Computed values

With r²SCAN+rVV10//rev-vdW-DF2, we obtain for the reaction CH2CHCO* + O* → CHCHCO* + OH* on the Ru(0001) surface (remark: the same calculation in rev-vdW-DF2 missed its lab check) an E_a relative to separately adsorbed reactants of 1.61 eV.
Calculations on the reaction CH2CHC(O)CHCHC* + O* → CH2CHC(O)CHCC* + OH* on Rh(211) with optB88-vdW//rev-vdW-DF2 (remark: the same calculation in rev-vdW-DF2 missed its lab check) yield an E_a relative to separately adsorbed reactants of 1.42 eV.